Si at the Σ9 symmetric tilt GB in bcc W with boundary plane (114) and tilt axis [1-10], W-site substitution, solute areal density 1.17 nm⁻²
functional: PBEsol + Landauer transport
remark: the same calculation in r2SCAN missed its lab check on pure metals' clean boundaries; may not be converged
specific resistance added to the clean boundary's: 0.020 fΩ m²
specific resistance: 1.24 fΩ m²
mean electron reflection probability: 54.2 %
Landauer conductance per area: 0.4367 ×10¹⁵ S/m²

Mn at the Σ3 (112)[1-10] symmetric tilt grain boundary in fcc Rh, substituting for Rh, 1.41 solute atoms per nm²
functional: r2SCAN + Landauer transport
remark: this method missed its lab check on pure metals' clean boundaries; the solute hardly binds there; the solute's site lies off the boundary plane; what a magnetic solute adds depends strongly on the functional; may not be converged
specific resistance added to the clean boundary's: 0.055 fΩ m²
specific resistance: 0.422 fΩ m²
mean electron reflection probability: 49.4 %
Landauer conductance per area: 1.170 ×10¹⁵ S/m²

Zn-for-Ni substitution at the (011) twin boundary of MnP-structure NiSi, number of solute atoms per unit GB area = 3.01 nm⁻²
functional: r2SCAN + Landauer transport
remark: this method missed its lab check on pure metals' clean boundaries; may not be converged
specific resistance added to the clean boundary's: 0.040 fΩ m²
specific resistance: 1.88 fΩ m²
mean electron reflection probability: 51.4 %
Landauer conductance per area: 0.2735 ×10¹⁵ S/m²

O impurity in a Σ5(001) twist boundary of FCC Ir, Ir-site substitution, solute areal density 2.71 nm⁻²
functional: r2SCAN + Landauer transport
remark: this method missed its lab check on pure metals' clean boundaries; may not be converged
specific resistance added to the clean boundary's: 0.199 fΩ m²
specific resistance: 0.803 fΩ m²
mean electron reflection probability: 61.9 %
Landauer conductance per area: 0.7711 ×10¹⁵ S/m²

O impurity in a Σ5(001) twist boundary of FCC Al, interstitial occupancy, solute areal density of 2.51×10¹⁴ cm⁻²
functional: r2SCAN + Landauer transport
remark: this method missed its lab check on pure metals' clean boundaries; the solute changed the boundary's structure; may not be converged
specific resistance added to the clean boundary's: 0.093 fΩ m²
specific resistance: 0.375 fΩ m²
mean electron reflection probability: 35.4 %
Landauer conductance per area: 0.9446 ×10¹⁵ S/m²

S-doped (10-13)[1-210] symmetric tilt grain boundary in hcp Ru, Ru-site substitution, solute areal density 4.5 nm⁻²
functional: r2SCAN + Landauer transport
remark: this method missed its lab check on pure metals' clean boundaries; may not be converged
specific resistance added to the clean boundary's: 0.273 fΩ m²
specific resistance: 0.592 fΩ m²
mean electron reflection probability: 51.0 %
Landauer conductance per area: 0.8614 ×10¹⁵ S/m²

θ-CuAl2 (211) twin boundary with Ag replacing Cu, number of solute atoms per unit GB area = 2.71 nm⁻²
functional: r2SCAN + Landauer transport
remark: this method missed its lab check on pure metals' clean boundaries; may include another fault beside the boundary; may not be converged
specific resistance added to the clean boundary's: 0.018 fΩ m²
specific resistance: 0.932 fΩ m²
mean electron reflection probability: 47.0 %
Landauer conductance per area: 0.5042 ×10¹⁵ S/m²